## Co3Ni (P63/mmc), at 8 GPa
mBEEF results
remark: doubtful: it includes the strain energy of another functional's geometry
enthalpy relative to the P-6m2 structure: -29.65 meV/atom